Simulation summary

tetragonal HfSnS4 in I-4, #82, Mo_Sn, 1 in 5; PBE+rVV10L; computed maximum bandgap in the neighbourhood of the Fermi energy: 1.300 eV; computed gap between the highest occupied and lowest unoccupied levels: 0.086 eV